Computed values

LDA run on HfTiN2 (P-6m2) finished: volume = 10 A^3/atom